Relaxed structures from a DFT study of interstitial Pt in HfZrO4 (P21)

They can include metastable forms and reference structures, such as a clean host or a free molecule. Learned potentials proposed many of the starting structures, and made any amorphous part.

A periodic cell (Hf32O128PtZr32), relaxed in r2SCAN with forces of up to 0.13 eV/Å left:
193
Lattice="10.1016 -10.1551 -0.0009 -10.1016 -10.1551 0.0009 -10.097 0 -10.5312" pbc="T T T"
Hf -13.971 -15.23 -10.354
Hf -9.321 -14.99 -10.426
Hf -13.943 -10.21 -10.377
Hf -8.92 -10.109 -10.362
Hf -3.86 -10.132 -10.36
Hf -19.027 -10.161 -10.328
Hf -13.985 -5.113 -10.337
Hf -8.921 -5.058 -10.349
Pt -7.104 -15.934 -10.081
O -7.932 -1.877 -9.879
O -12.993 -11.981 -9.82
O -7.897 -11.871 -9.806
O -2.847 -11.931 -9.839
O -12.898 -6.886 -9.835
O -7.891 -6.862 -9.831
O -2.821 -6.873 -9.831
O -7.722 -17.816 -9.674
O -15.287 -8.929 -9.362
O -5.239 -13.907 -9.325
O -10.492 -13.823 -9.254
O -5.231 -8.861 -9.337
O -0.217 -8.863 -9.299
O -10.284 -8.839 -9.325
O -10.29 -3.785 -9.327
O -5.249 -3.809 -9.328
O -10.207 -16.446 -9.159
O -10.305 -11.351 -9.157
O -0.204 -11.415 -9.159
O -15.345 -11.446 -9.125
O -5.225 -11.384 -9.132
O -10.268 -6.315 -9.127
O -5.22 -6.339 -9.123
O -5.036 -16.45 -8.979
O -13.039 -14.565 -8.566
O -2.866 -14.487 -8.627
O -12.972 -9.479 -8.623
O -7.94 -9.41 -8.605
O -2.889 -9.442 -8.609
O -7.946 -4.373 -8.587
O -8.065 -19.908 -8.469
O -8.087 -14.392 -8.535
Zr -3.864 -12.675 -8.078
Zr -8.915 -7.579 -8.063
Zr -3.859 -7.596 -8.064
Zr -8.904 -2.496 -8.078
Zr -8.918 -17.818 -8.011
Zr -13.983 -12.702 -8.036
Zr -8.936 -12.612 -8.04
Zr -13.922 -7.639 -8.034
Zr -11.303 -15.204 -7.686
Zr -6.266 -15.21 -7.68
Zr -16.336 -10.19 -7.721
Zr -11.279 -10.124 -7.724
Zr -6.233 -10.121 -7.738
Zr -1.179 -10.146 -7.741
Zr -6.236 -5.066 -7.732
Zr -11.274 -5.038 -7.742
O -12.269 -11.978 -7.183
O -2.147 -11.977 -7.194
O -7.214 -11.943 -7.171
O -12.247 -6.887 -7.18
O -7.191 -6.904 -7.196
O -2.134 -6.909 -7.195
O -7.167 -1.901 -7.18
O -7.232 -17.042 -7.148
O -4.856 -13.946 -6.662
O -14.979 -8.885 -6.671
O -9.918 -8.861 -6.66
O -4.863 -8.873 -6.688
O -9.906 -3.786 -6.678
O -9.944 -13.928 -6.626
O 0.183 -8.878 -6.64
O -4.87 -3.806 -6.641
O -9.913 -16.484 -6.459
O -14.957 -11.42 -6.454
O -9.927 -11.394 -6.456
O -4.848 -11.41 -6.485
O 0.206 -11.408 -6.471
O -9.9 -6.323 -6.47
O -4.842 -6.34 -6.465
O -4.878 -16.495 -6.41
O -2.195 -14.487 -5.962
O -12.319 -9.386 -5.968
O -7.25 -9.401 -5.966
O -2.193 -9.397 -5.986
O 2.855 -9.414 -5.955
O -2.215 -4.329 -5.952
O -7.263 -14.46 -5.944
O -7.235 -4.357 -5.936
Hf -6.223 -17.77 -5.418
Hf -11.284 -12.678 -5.422
Hf -6.219 -12.681 -5.449
Hf -1.162 -12.688 -5.447
Hf -11.272 -7.593 -5.437
Hf -6.221 -7.612 -5.442
Hf -1.167 -7.603 -5.43
Hf -6.215 -2.549 -5.416
Hf -8.944 -15.215 -5.088
Hf -3.889 -15.225 -5.107
Hf -13.977 -10.156 -5.083
Hf -3.852 -10.156 -5.127
Hf -8.929 -10.141 -5.101
Hf 1.178 -10.146 -5.094
Hf -8.925 -5.069 -5.103
Hf -3.897 -5.069 -5.085
O -2.84 -17.011 -4.555
O -2.837 -11.96 -4.572
O 2.201 -11.961 -4.566
O -7.889 -11.929 -4.561
O -7.92 -6.887 -4.596
O -2.85 -6.861 -4.582
O 2.202 -6.861 -4.561
O -2.872 -1.81 -4.552
O -5.26 -13.964 -4.067
O -0.184 -13.95 -4.079
O -10.303 -8.872 -4.061
O -5.229 -8.899 -4.109
O -0.182 -8.867 -4.067
O 4.868 -8.881 -4.062
O -5.265 -3.818 -4.031
O -0.214 -3.795 -4.048
O -0.193 -16.489 -3.882
O -10.29 -11.413 -3.869
O -5.205 -11.449 -3.909
O -0.172 -11.411 -3.862
O -5.242 -6.345 -3.874
O -0.184 -6.332 -3.869
O -5.227 -16.501 -3.84
O 4.866 -11.426 -3.849
O -7.963 -9.466 -3.352
O -2.854 -9.442 -3.39
O -2.882 -19.605 -3.34
O 2.152 -14.562 -3.299
O -7.97 -14.544 -3.333
O -2.915 -14.518 -3.344
O 2.165 -9.435 -3.348
O -2.908 -4.382 -3.329
Zr -3.864 -17.76 -2.793
Zr -8.935 -12.695 -2.8
Zr -3.881 -12.692 -2.804
Zr 1.213 -12.656 -2.806
Zr -8.936 -7.61 -2.832
Zr -3.83 -7.617 -2.84
Zr 1.193 -7.583 -2.8
Zr -3.879 -2.548 -2.774
Zr -6.257 -10.257 -2.57
Zr -6.239 -15.222 -2.466
Zr -1.229 -15.221 -2.524
Zr -11.274 -10.142 -2.457
Zr -1.16 -10.11 -2.485
Zr 3.876 -10.12 -2.468
Zr -1.188 -5.068 -2.455
Zr -6.235 -5.134 -2.444
O -7.167 -12.106 -1.989
O -7.165 -7.071 -2.032
O -2.107 -6.948 -1.957
O -2.145 -17.066 -1.928
O -2.191 -11.936 -1.932
O 2.895 -11.924 -1.919
O 2.909 -6.916 -1.928
O -2.155 -1.829 -1.927
O 0.06 -13.856 -1.461
O -4.803 -9.024 -1.521
O -4.854 -13.986 -1.402
O -9.886 -8.859 -1.38
O 0.201 -8.858 -1.408
O 5.251 -8.879 -1.4
O -4.933 -3.847 -1.376
O 0.175 -3.796 -1.394
O -4.842 -16.503 -1.19
O 0.183 -16.44 -1.217
O -4.85 -11.478 -1.215
O -9.897 -11.408 -1.201
O 0.205 -11.379 -1.215
O 5.266 -11.417 -1.201
O -4.747 -6.443 -1.25
O 0.213 -6.321 -1.2
O -7.186 -9.68 -0.756
O -2.186 -14.492 -0.685
O 2.686 -14.249 -0.71
O -2.173 -9.439 -0.696
O 2.867 -9.395 -0.697
O 7.921 -9.399 -0.7
O 2.867 -4.374 -0.69
O -2.22 -4.34 -0.703
Hf -6.13 -7.939 -0.364
Hf -1.16 -17.765 -0.17
Hf -6.226 -12.715 -0.177
Hf -1.236 -12.576 -0.203
Hf -1.151 -7.601 -0.174
Hf 3.882 -7.599 -0.165
Hf -1.179 -2.535 -0.169
Hf 3.883 -12.607 -0.147

A periodic cell (Hf32O128PtZr32, charge -2), relaxed in r2SCAN with forces of up to 0.17 eV/Å left:
193
Lattice="10.1016 -10.1551 -0.0009 -10.1016 -10.1551 0.0009 -10.097 0 -10.5312" pbc="T T T"
Hf -13.979 -15.224 -10.359
Hf -9.034 -15.01 -10.358
Hf -13.911 -10.219 -10.362
Hf -8.926 -10.109 -10.356
Hf -3.868 -10.138 -10.366
Hf -8.923 -5.054 -10.36
Hf -13.947 -5.031 -10.355
Hf -19.039 -10.169 -10.32
Pt -8.23 -17.468 -10.249
O -2.866 -11.971 -9.863
O -2.888 -6.904 -9.858
O -7.958 -1.924 -9.9
O -12.952 -11.98 -9.809
O -7.909 -11.901 -9.849
O -12.968 -6.874 -9.836
O -7.908 -6.866 -9.842
O -15.195 -8.933 -9.365
O -5.228 -13.919 -9.346
O -10.358 -13.836 -9.296
O -5.249 -8.862 -9.342
O -0.283 -8.886 -9.255
O -10.286 -8.837 -9.319
O -10.301 -3.8 -9.338
O -5.256 -3.8 -9.334
O -5.238 -16.465 -9.167
O -10.381 -16.379 -9.228
O -0.24 -11.439 -9.168
O -15.336 -11.432 -9.124
O -10.27 -11.355 -9.123
O -5.24 -11.392 -9.134
O -10.294 -6.324 -9.132
O -5.253 -6.33 -9.139
O -7.913 -14.359 -8.708
O -13.028 -14.556 -8.596
O -2.884 -14.509 -8.614
O -12.939 -9.457 -8.594
O -2.931 -9.493 -8.585
O -7.939 -9.408 -8.608
O -7.965 -4.395 -8.591
O -8.141 -20.047 -8.454
Zr -3.857 -12.645 -8.086
Zr -8.921 -7.581 -8.068
Zr -3.877 -7.6 -8.076
Zr -8.911 -2.489 -8.081
Zr -13.975 -12.694 -8.035
Zr -8.912 -12.619 -8.039
Zr -14.017 -7.619 -8.036
Zr -8.673 -17.913 -7.813
Zr -11.288 -15.258 -7.735
Zr -6.267 -15.119 -7.714
Zr -16.333 -10.154 -7.685
Zr -11.272 -10.13 -7.704
Zr -6.225 -10.093 -7.744
Zr -1.163 -10.129 -7.736
Zr -11.284 -5.06 -7.734
Zr -6.246 -5.056 -7.733
O -6.662 -18.271 -7.541
O -12.248 -11.988 -7.193
O -2.144 -12.004 -7.204
O -7.196 -11.877 -7.2
O -12.282 -6.921 -7.189
O -7.2 -6.91 -7.196
O -2.198 -6.944 -7.193
O -7.167 -1.957 -7.192
O -7.683 -16.338 -6.859
O -9.899 -13.99 -6.715
O -4.851 -13.918 -6.675
O -9.887 -8.865 -6.658
O -4.868 -8.848 -6.66
O -9.914 -3.805 -6.677
O -4.875 -3.804 -6.653
O 0.212 -8.931 -6.555
O -4.93 -16.474 -6.506
O -14.945 -11.436 -6.455
O -4.816 -11.369 -6.491
O 0.192 -11.44 -6.462
O -14.739 -8.938 -6.545
O -9.917 -6.335 -6.476
O -4.854 -6.322 -6.476
O -9.883 -11.425 -6.443
O 0.036 -6.373 -6.428
O -2.204 -14.503 -5.966
O -7.255 -14.202 -5.97
O -2.196 -9.426 -5.975
O -2.224 -4.316 -5.971
O -12.205 -9.466 -5.896
O -7.239 -9.391 -5.947
O -7.232 -4.383 -5.932
O 2.945 -9.68 -5.77
Hf -6.226 -17.876 -5.534
Hf -11.255 -12.722 -5.438
Hf -1.182 -12.699 -5.448
Hf -6.195 -12.581 -5.434
Hf -11.279 -7.613 -5.433
Hf -6.217 -7.589 -5.437
Hf -1.187 -7.636 -5.408
Hf -6.228 -2.533 -5.434
Hf -8.79 -15.347 -5.255
Hf -3.911 -15.221 -5.11
Hf -13.943 -10.162 -5.062
Hf -8.921 -10.125 -5.082
Hf -3.865 -10.128 -5.095
Hf -8.942 -5.065 -5.105
Hf -3.892 -5.047 -5.106
Hf 1.159 -10.204 -5.04
O -2.863 -17.023 -4.582
O 2.162 -12.052 -4.557
O -2.847 -11.947 -4.574
O 2.205 -7.057 -4.566
O -7.92 -6.877 -4.579
O -2.851 -6.844 -4.576
O -2.833 -1.834 -4.556
O -7.863 -11.864 -4.539
O -0.21 -13.957 -4.066
O -5.247 -13.913 -4.08
O -5.235 -8.856 -4.072
O -0.164 -3.815 -4.107
O -10.279 -8.856 -4.043
O -0.214 -8.893 -4.016
O 4.845 -8.858 -4.037
O -5.253 -3.793 -4.049
O -5.228 -16.465 -3.88
O -0.205 -16.489 -3.892
O -10.274 -11.416 -3.862
O -5.197 -11.383 -3.856
O 4.882 -11.415 -3.851
O -0.139 -6.357 -3.859
O -5.239 -6.323 -3.892
O -0.193 -11.433 -3.849
O -7.931 -14.597 -3.407
O -2.919 -14.523 -3.358
O -2.863 -9.419 -3.366
O -2.886 -19.585 -3.325
O 2.124 -14.564 -3.323
O 2.1 -9.529 -3.26
O -7.944 -9.416 -3.316
O -2.89 -4.38 -3.338
Zr -3.883 -17.738 -2.805
Zr -8.91 -12.717 -2.848
Zr -3.872 -12.677 -2.801
Zr 1.194 -12.679 -2.792
Zr -8.913 -7.571 -2.818
Zr -3.835 -7.578 -2.849
Zr 1.189 -7.614 -2.781
Zr -3.86 -2.533 -2.788
Zr -6.229 -15.212 -2.483
Zr -1.211 -15.214 -2.489
Zr -6.253 -10.162 -2.461
Zr -11.27 -10.134 -2.454
Zr -1.165 -10.115 -2.46
Zr 3.875 -10.129 -2.464
Zr -6.243 -5.061 -2.463
Zr -1.141 -5.073 -2.513
O -7.169 -12.061 -1.978
O -7.116 -6.955 -1.967
O -2.109 -6.939 -1.952
O -2.165 -17.047 -1.924
O 2.902 -11.983 -1.935
O -2.177 -11.947 -1.919
O 2.908 -6.913 -1.936
O -2.156 -1.818 -1.925
O -4.785 -8.916 -1.456
O -4.865 -13.956 -1.405
O 0.13 -13.899 -1.403
O -9.932 -8.854 -1.398
O 0.189 -8.858 -1.369
O 5.244 -8.865 -1.397
O -4.881 -3.792 -1.393
O 0.193 -3.796 -1.428
O 0.18 -16.415 -1.272
O -4.735 -6.301 -1.274
O -4.854 -16.486 -1.212
O -9.893 -11.41 -1.218
O -4.84 -11.436 -1.204
O 0.199 -11.386 -1.2
O 5.24 -11.406 -1.199
O 0.204 -6.323 -1.192
O -2.213 -14.461 -0.705
O 2.811 -14.444 -0.741
O -2.166 -9.424 -0.683
O 2.863 -9.394 -0.689
O 7.911 -9.418 -0.689
O 2.857 -4.363 -0.712
O -2.183 -4.34 -0.719
O -7.152 -9.601 -0.645
Hf -6.229 -12.693 -0.179
Hf 3.862 -12.668 -0.168
Hf -1.188 -12.634 -0.182
Hf -5.876 -7.668 -0.204
Hf -1.176 -7.587 -0.159
Hf 3.877 -7.592 -0.175
Hf -1.162 -2.528 -0.185
Hf -1.16 -17.739 -0.142

A periodic cell (Hf32O128PtZr32, charge -4), relaxed in r2SCAN:
193
Lattice="10.1016 -10.1551 -0.0009 -10.1016 -10.1551 0.0009 -10.097 0 -10.5312" pbc="T T T"
Hf -13.965 -15.228 -10.355
Hf -8.976 -14.897 -10.367
Hf -13.919 -10.204 -10.378
Hf -8.921 -10.087 -10.35
Hf -3.856 -10.13 -10.351
Hf -13.941 -5.044 -10.356
Hf -19.001 -10.051 -10.317
Hf -8.912 -5.034 -10.35
Pt -8.259 -17.341 -10.152
O -2.867 -11.97 -9.864
O -2.889 -6.917 -9.854
O -7.941 -1.939 -9.9
O -12.951 -11.972 -9.811
O -7.901 -11.856 -9.839
O -12.925 -6.869 -9.829
O -7.904 -6.857 -9.835
O -5.233 -13.929 -9.389
O -15.191 -8.94 -9.36
O -10.427 -16.342 -9.264
O -10.372 -13.797 -9.277
O -5.262 -8.857 -9.337
O -10.281 -8.812 -9.308
O -10.292 -3.779 -9.333
O -5.245 -3.797 -9.338
O -0.239 -11.416 -9.181
O -0.384 -8.891 -9.187
O -5.143 -16.487 -9.132
O -15.323 -11.433 -9.126
O -5.248 -11.395 -9.127
O -10.272 -11.321 -9.119
O -10.277 -6.301 -9.125
O -5.251 -6.324 -9.13
O -7.92 -14.272 -8.691
O -13.026 -14.555 -8.589
O -2.875 -14.508 -8.616
O -12.932 -9.461 -8.601
O -2.971 -9.51 -8.555
O -7.936 -9.388 -8.598
O -7.958 -4.391 -8.582
O -8.164 -20.132 -8.399
Zr -3.873 -12.67 -8.085
Zr -8.915 -7.564 -8.06
Zr -3.867 -7.599 -8.076
Zr -8.899 -2.444 -8.105
Zr -13.962 -12.693 -8.039
Zr -8.927 -12.575 -8.023
Zr -13.992 -7.631 -8.033
Zr -8.631 -17.996 -7.838
Zr -6.341 -15.228 -7.795
Zr -11.268 -15.251 -7.742
Zr -16.314 -10.171 -7.685
Zr -11.271 -10.11 -7.694
Zr -6.218 -10.081 -7.735
Zr -1.174 -10.131 -7.721
Zr -11.275 -5.042 -7.732
Zr -6.238 -5.043 -7.73
O -6.626 -18.287 -7.569
O -12.244 -11.975 -7.19
O -2.149 -12.026 -7.205
O -7.213 -11.836 -7.183
O -12.262 -6.916 -7.184
O -7.194 -6.899 -7.19
O -2.202 -6.934 -7.183
O -7.141 -1.98 -7.186
O -7.664 -16.388 -6.779
O -9.902 -13.964 -6.704
O -4.871 -13.948 -6.71
O -9.882 -8.848 -6.653
O -9.902 -3.792 -6.684
O -4.866 -3.799 -6.651
O -4.873 -8.841 -6.648
O -4.92 -16.499 -6.493
O -14.936 -11.435 -6.452
O -4.815 -11.375 -6.493
O 0.191 -11.433 -6.457
O -14.738 -8.95 -6.54
O 0.192 -8.925 -6.504
O -9.907 -6.322 -6.47
O -4.851 -6.315 -6.469
O -9.892 -11.401 -6.432
O 0.023 -6.341 -6.416
O -2.2 -14.506 -5.965
O -7.277 -14.201 -5.985
O -2.211 -9.412 -5.964
O -2.225 -4.299 -5.967
O -12.207 -9.451 -5.892
O -7.237 -9.371 -5.935
O -7.216 -4.39 -5.921
O 2.935 -9.669 -5.778
Hf -6.239 -17.87 -5.548
Hf -1.17 -12.705 -5.45
Hf -6.201 -12.605 -5.458
Hf -11.251 -12.715 -5.431
Hf -11.265 -7.599 -5.421
Hf -6.216 -7.575 -5.423
Hf -1.185 -7.622 -5.403
Hf -6.221 -2.534 -5.426
Hf -8.778 -15.35 -5.247
Hf -3.923 -15.224 -5.133
Hf -13.945 -10.15 -5.054
Hf -8.912 -10.115 -5.069
Hf -3.87 -10.128 -5.09
Hf -8.93 -5.064 -5.096
Hf -3.882 -5.047 -5.1
Hf 1.149 -10.19 -5.029
O -2.856 -17.021 -4.578
O 2.169 -12.049 -4.559
O -2.83 -11.941 -4.575
O -7.922 -6.88 -4.572
O -2.851 -6.838 -4.564
O -7.858 -11.862 -4.54
O 2.213 -7.055 -4.523
O -2.828 -1.818 -4.548
O -0.194 -13.955 -4.075
O -5.24 -13.917 -4.096
O -10.275 -8.856 -4.05
O -5.232 -8.85 -4.068
O -0.172 -3.805 -4.087
O -0.224 -8.881 -3.991
O 4.844 -8.841 -4.039
O -5.243 -3.789 -4.045
O -5.216 -16.452 -3.866
O -0.198 -16.488 -3.883
O -10.271 -11.412 -3.868
O -5.183 -11.394 -3.87
O 4.884 -11.402 -3.852
O -5.233 -6.311 -3.884
O -0.177 -11.43 -3.836
O -0.139 -6.348 -3.845
O -7.934 -14.595 -3.401
O -2.907 -14.521 -3.367
O -2.867 -9.422 -3.356
O -2.894 -19.569 -3.323
O 2.139 -14.561 -3.323
O 2.101 -9.51 -3.262
O -7.951 -9.442 -3.284
O -2.885 -4.371 -3.333
Zr -3.872 -17.721 -2.796
Zr -8.907 -12.698 -2.837
Zr -3.862 -12.684 -2.81
Zr 1.222 -12.678 -2.778
Zr -8.902 -7.582 -2.762
Zr -3.846 -7.576 -2.826
Zr 1.192 -7.599 -2.768
Zr -3.861 -2.529 -2.785
Zr -6.228 -15.202 -2.482
Zr -1.2 -15.216 -2.487
Zr -6.232 -10.182 -2.463
Zr -11.281 -10.143 -2.462
Zr -1.163 -10.108 -2.454
Zr 3.881 -10.094 -2.469
Zr -1.139 -5.055 -2.498
Zr -6.239 -5.076 -2.436
O -7.135 -12.113 -2.002
O -7.091 -6.971 -1.996
O -2.161 -17.027 -1.906
O -2.171 -11.937 -1.926
O 2.909 -11.909 -1.942
O -2.109 -6.93 -1.947
O 2.913 -6.901 -1.922
O -2.147 -1.831 -1.925
O -4.774 -8.912 -1.452
O -4.856 -13.962 -1.414
O 0.087 -13.872 -1.439
O -10.002 -8.87 -1.431
O 0.197 -8.85 -1.36
O 5.244 -8.846 -1.392
O -4.876 -3.79 -1.4
O 0.206 -3.784 -1.415
O 0.231 -16.395 -1.273
O -4.851 -16.477 -1.205
O -9.867 -11.387 -1.229
O -4.804 -11.449 -1.217
O 0.207 -11.374 -1.189
O 5.256 -11.387 -1.206
O -4.751 -6.314 -1.249
O 0.212 -6.307 -1.184
O 2.764 -14.274 -0.806
O -2.221 -14.445 -0.702
O -2.155 -9.419 -0.679
O 2.866 -9.371 -0.687
O 7.895 -9.427 -0.685
O 2.875 -4.372 -0.699
O -2.17 -4.337 -0.711
O -7.052 -9.731 -0.641
Hf -6.224 -12.681 -0.185
Hf -1.194 -12.622 -0.185
Hf 3.877 -12.622 -0.169
Hf -5.979 -7.691 -0.178
Hf -1.161 -7.574 -0.157
Hf 3.885 -7.578 -0.168
Hf -1.138 -2.494 -0.178
Hf -1.105 -17.733 -0.127

A periodic cell (Hf32O128PtZr32, charge -3, atomic moments summing to 0.7 μB), relaxed in r2SCAN with forces of up to 0.14 eV/Å left:
193
Lattice="10.1016 -10.1551 -0.0009 -10.1016 -10.1551 0.0009 -10.097 0 -10.5312" pbc="T T T"
Hf -13.972 -15.225 -10.356
Hf -9.003 -14.956 -10.363
Hf -13.916 -10.206 -10.369
Hf -8.924 -10.098 -10.352
Hf -3.863 -10.133 -10.357
Hf -13.946 -5.038 -10.353
Hf -8.917 -5.043 -10.352
Hf -19.016 -10.101 -10.31
Pt -8.271 -17.422 -10.169
O -2.864 -11.968 -9.862
O -2.894 -6.913 -9.856
O -7.944 -1.925 -9.896
O -12.95 -11.972 -9.809
O -7.905 -11.884 -9.844
O -12.948 -6.868 -9.83
O -7.906 -6.86 -9.837
O -5.23 -13.922 -9.364
O -15.195 -8.935 -9.363
O -10.415 -16.35 -9.261
O -10.36 -13.814 -9.285
O -5.256 -8.858 -9.338
O -10.284 -8.823 -9.313
O -10.295 -3.788 -9.334
O -5.249 -3.798 -9.334
O -0.239 -11.425 -9.172
O -0.347 -8.886 -9.214
O -5.201 -16.475 -9.148
O -15.328 -11.43 -9.125
O -5.244 -11.392 -9.131
O -10.27 -11.337 -9.119
O -10.285 -6.312 -9.126
O -5.252 -6.325 -9.132
O -7.915 -14.322 -8.693
O -13.024 -14.554 -8.593
O -2.88 -14.506 -8.613
O -12.937 -9.456 -8.596
O -2.957 -9.503 -8.567
O -7.938 -9.4 -8.602
O -7.961 -4.389 -8.585
O -8.155 -20.098 -8.407
Zr -3.862 -12.653 -8.087
Zr -8.917 -7.573 -8.062
Zr -3.871 -7.599 -8.073
Zr -8.902 -2.461 -8.091
Zr -13.967 -12.693 -8.037
Zr -8.919 -12.598 -8.03
Zr -14.012 -7.622 -8.036
Zr -8.636 -17.964 -7.8
Zr -11.274 -15.255 -7.74
Zr -6.291 -15.156 -7.737
Zr -16.32 -10.163 -7.68
Zr -11.272 -10.119 -7.699
Zr -6.222 -10.086 -7.739
Zr -1.17 -10.127 -7.727
Zr -11.279 -5.051 -7.733
Zr -6.242 -5.048 -7.73
O -6.63 -18.279 -7.552
O -12.245 -11.982 -7.19
O -2.146 -12.015 -7.203
O -7.202 -11.858 -7.191
O -12.275 -6.918 -7.186
O -7.198 -6.902 -7.192
O -2.198 -6.936 -7.187
O -7.149 -1.97 -7.184
O -7.658 -16.363 -6.809
O -9.897 -13.978 -6.707
O -4.861 -13.929 -6.689
O -9.885 -8.856 -6.656
O -4.871 -8.844 -6.653
O -9.908 -3.798 -6.679
O -4.868 -3.802 -6.651
O -4.919 -16.482 -6.498
O -14.94 -11.434 -6.45
O -4.815 -11.37 -6.492
O 0.192 -11.436 -6.456
O -14.734 -8.942 -6.536
O 0.198 -8.93 -6.522
O -9.912 -6.328 -6.473
O -4.853 -6.317 -6.47
O -9.886 -11.414 -6.437
O 0.038 -6.361 -6.426
O -2.2 -14.504 -5.964
O -7.262 -14.2 -5.972
O -2.206 -9.415 -5.967
O -2.221 -4.31 -5.968
O -12.204 -9.459 -5.894
O -7.239 -9.381 -5.94
O -7.223 -4.386 -5.924
O 2.937 -9.665 -5.771
Hf -6.226 -17.868 -5.535
Hf -11.251 -12.719 -5.432
Hf -1.176 -12.7 -5.448
Hf -6.196 -12.587 -5.441
Hf -11.273 -7.606 -5.429
Hf -6.216 -7.582 -5.431
Hf -1.185 -7.626 -5.404
Hf -6.222 -2.536 -5.427
Hf -8.783 -15.349 -5.248
Hf -3.912 -15.221 -5.116
Hf -13.94 -10.156 -5.055
Hf -8.918 -10.119 -5.075
Hf -3.867 -10.127 -5.091
Hf -8.937 -5.063 -5.101
Hf -3.884 -5.048 -5.102
Hf 1.154 -10.196 -5.031
O -2.86 -17.022 -4.578
O 2.168 -12.047 -4.557
O -2.837 -11.943 -4.573
O -7.92 -6.876 -4.575
O -2.852 -6.842 -4.568
O -2.829 -1.827 -4.551
O -7.861 -11.862 -4.539
O 2.209 -7.059 -4.541
O -0.2 -13.955 -4.07
O -5.241 -13.914 -4.085
O -5.233 -8.852 -4.07
O -0.165 -3.809 -4.096
O -10.278 -8.854 -4.048
O -0.221 -8.886 -4
O 4.846 -8.851 -4.033
O -5.246 -3.794 -4.044
O -5.222 -16.459 -3.872
O -0.203 -16.486 -3.89
O -10.273 -11.413 -3.865
O -5.189 -11.389 -3.865
O -0.139 -6.352 -3.851
O -5.237 -6.317 -3.884
O -0.185 -11.43 -3.842
O 4.884 -11.409 -3.849
O -7.931 -14.595 -3.401
O -2.911 -14.522 -3.361
O -2.868 -9.42 -3.357
O -2.889 -19.576 -3.322
O 2.134 -14.561 -3.322
O 2.1 -9.521 -3.256
O -7.95 -9.429 -3.301
O -2.885 -4.374 -3.335
Zr -3.877 -17.729 -2.798
Zr -8.909 -12.705 -2.84
Zr -3.865 -12.678 -2.803
Zr 1.205 -12.675 -2.787
Zr -8.911 -7.573 -2.796
Zr -3.844 -7.576 -2.833
Zr 1.19 -7.606 -2.773
Zr -3.857 -2.53 -2.785
Zr -6.226 -15.206 -2.479
Zr -1.203 -15.213 -2.486
Zr -6.243 -10.171 -2.461
Zr -11.271 -10.136 -2.456
Zr -1.165 -10.111 -2.455
Zr 3.878 -10.113 -2.462
Zr -6.239 -5.067 -2.451
Zr -1.139 -5.062 -2.503
O -7.149 -12.093 -1.991
O -7.112 -6.966 -1.974
O -2.162 -17.034 -1.915
O 2.906 -11.95 -1.937
O -2.17 -11.944 -1.921
O -2.115 -6.929 -1.946
O 2.91 -6.905 -1.926
O -2.149 -1.821 -1.922
O -4.782 -8.909 -1.451
O -4.857 -13.96 -1.408
O 0.114 -13.885 -1.419
O -9.969 -8.856 -1.417
O 0.192 -8.853 -1.362
O 5.243 -8.854 -1.393
O -4.875 -3.789 -1.397
O 0.199 -3.787 -1.42
O 0.211 -16.406 -1.278
O -4.755 -6.306 -1.254
O -4.852 -16.482 -1.207
O -9.877 -11.392 -1.221
O -4.817 -11.443 -1.21
O 0.204 -11.379 -1.193
O 5.248 -11.396 -1.201
O 0.207 -6.314 -1.187
O 2.798 -14.368 -0.767
O -2.214 -14.454 -0.702
O -2.162 -9.417 -0.681
O 2.864 -9.383 -0.686
O 7.901 -9.419 -0.686
O 2.866 -4.367 -0.705
O -2.178 -4.335 -0.712
O -7.088 -9.684 -0.645
Hf -6.225 -12.687 -0.181
Hf -1.19 -12.628 -0.181
Hf 3.87 -12.647 -0.169
Hf -5.944 -7.681 -0.19
Hf -1.17 -7.578 -0.156
Hf 3.881 -7.585 -0.17
Hf -1.145 -2.507 -0.179
Hf -1.137 -17.733 -0.135
